Computed values

| crystal | symmetry | method | atomic volume [Å^3/atom] |
|---|---|---|---|
| Cu3AgZn2Zr2Se8 | C2 | GGA-PBEsol | 23 |
| Hg<sub>2</sub>Zn<sub>3</sub>SeTe<sub>4</sub> | R3m | PET-MAD-S 1.6 (machine-learned potential) | 30 |
| FePt<sub>4</sub>Pd | P4/mmm | GGA-PBEsol | 14 |
| PdFePt5 | Cm | GGA-PBEsol | 15 |